Computed values

crystal & space group & system & functional & result \\
\hline
lithium ozonide (LiO$_{3}$) & Imm2, #44 & shear strain of +1.2% between the [010] and [100] directions & vdW-DF-cx & density of states within about 0.2 eV of the Fermi energy 0.200 states/eV per atom; average Fermi velocity 3.374 10⁵ m/s; E(ε) − E(0) 0.133 meV/atom; shearing stress (τ) 0.369 GPa \\
Fe-Al-Sn compound Fe$_{3}$Al$_{2}$Sn & P-3m1, #164 & - & DFT-PBEsol & density of states within about 0.2 eV of the Fermi energy 1.010 states/eV per atom; spin polarisation in the vicinity of the Fermi level -54.83 %; highest spin magnetic moment among all atomic sites 0.444 Bohr magnetons; magnetocrystalline anisotropy energy (positive for an easy axis) 0.001 meV/atom; K$_{u}$ 0.009 MJ/m³; orbital magnetic moment μ$_{L}$ of the most magnetic species 0.023 Bohr magnetons \\